Calculated properties

At the optB86b-vdW level, trigonal Ir3 Sc2 Zn1 [No. 164] (remark: doubtful: it includes the strain energy of another functional's geometry) shows a ΔH_f of -0.79 eV per atom. According to PET-OMat-S (machine-learned potential), monoclinic Si1 Y2 Zn1 [No. 12] has an atomic volume of 22.0 Å³/atom.